{"compound": "Au14SbAs", "space_group": "Amm2", "method": "DFT-r2SCAN", "Au 5d electron count per atom (filled states)": 9.8, "occupied Au 5d band centre relative to EF [eV]": -4.30, "Sb 5s electron count per atom (filled states)": 1.9, "occupied Sb 5s band centre relative to EF [eV]": -9.29, "Sb 5p electron count per atom (filled states)": 3.3, "occupied Sb 5p band centre relative to EF [eV]": -4.55}